Simulation summary

Pd3Te8 in R-3, +2.4% uniaxial strain along [0001] by DFT-PBEsol -> calculated band gap 0.00 eV
Co-Ni-Cu compound CoNiCu₃ in Fmm2, #42, Fmm2 atomic arrangement by EAM (force field) -> volume 11.5 Å³ per atom